Simulation summary

Formula & Space group & System & Functional & Result \\
\hline
Rb$_{2}$Ga$_{2}$SiGe & P-6m2 & (0001)-plane biaxial strain: +1% & BEEF-vdW & lowest optical-branch frequency at the BZ center (negative for an imaginary mode) 29.37 cm^-1 \\
Rh$_{2}$GaB$_{2}$ & I4/mmm & - & r²SCAN & atomic volume 11.1 Å³ per atom \\